{"compound": "tetragonal CaLaCo₄Ge₄", "space_group": "P4/mmm, No. 123", "method": "r²SCAN-L", "remark": "doubtful: it includes the strain energy of another functional's geometry", "heat of formation [eV per atom]": -0.49}
{"compound": "tetragonal MgAlGaSnAs₄", "space_group": "I4̄, No. 82", "method": "mTASK", "harmonic mean of the directional hole effective masses [m₀]": 0.261}
{"compound": "monoclinic ZnTiNb₂O₈", "space_group": "P2, No. 3", "system": "neutral Nb vacancy defect (VNb) (4-fold site), 24-atom supercell, elemental reference states", "method": "r²SCAN+rVV10", "energy of formation [eV]": 17.01}
{"compound": "trigonal BaIr₂O₆", "space_group": "P3̄1m, No. 162", "system": "neutral O interstitial (Oᵢ), 27-atom supercell, elemental reference states", "method": "r2SCAN meta-GGA", "energy of formation [eV]": 0.92}
{"compound": "Y2Nb2C3", "space_group": "P-1", "system": "neutral Nb interstitial, 35-atom cell, from the pure elements", "method": "vdW-DF3-opt1", "remark": "doubtful: it includes the strain energy of another functional's geometry", "energy of formation [eV]": 4.08}
{"compound": "tetragonal Ag₃AsS₄ (silver thioarsenate)", "space_group": "I4̄2m, No. 121", "system": "(100) slab, slab thickness = 8.4 Å", "method": "HSE06 hybrid DFT", "CBM depth below vacuum [eV]": 4.45}
{"compound": "trigonal CdZn₂Se₂Te", "space_group": "P3m1, No. 156", "method": "r²SCAN+rVV10", "electron effective mass m* [m₀]": 0.11}
{"compound": "orthorhombic Ga₃Al₂P₄Sb (010) surface", "space_group": "Imm2, No. 44", "system": "slab thickness = 7.9 Å", "method": "r2SCAN meta-GGA", "mean nearest-neighbour (NN) spacing [Å]": 2.368, "film thickness t from the outermost nuclear positions [Å]": 6.977, "smallest interatomic separation [Å]": 2.322}
{"compound": "PtS2", "space_group": "Pbca", "system": "sheet, 3 layers", "method": "DFT-LDA", "ionization potential [eV]": 5.56}
{"compound": "Li2AgPSe4", "space_group": "I-42m", "method": "HSE06 hybrid DFT", "heat of formation [eV per atom]": -0.66}
{"compound": "orthorhombic Ti₂NiPd", "space_group": "Cmmm, No. 65", "method": "r2SCAN meta-GGA", "N(E) within ~0.4 eV of EF [states/eV per atom]": 1.201}
{"compound": "tetragonal Pt₃Al", "space_group": "I4/mcm, No. 140", "method": "MACE-MPA-0 (machine-learned potential)", "volume [Å³/atom]": 15.1}